- [Co(C7H3NO4)(H2O)3] species in an aqueous medium, distorted octahedral, quartet, ligand bound by 2 carboxyl O and 1 ring N; ligand, in any protonation state: dipicolinate: B3LYP-D4/C-PCM with no outer waters bond length from Co to the ligand's ring N 2.043 Å, bond length from Co to the ligand's carboxyl O 2.135 Å, shortest bond length from Co to water 2.095 Å, longest bond length from Co to water 2.184 Å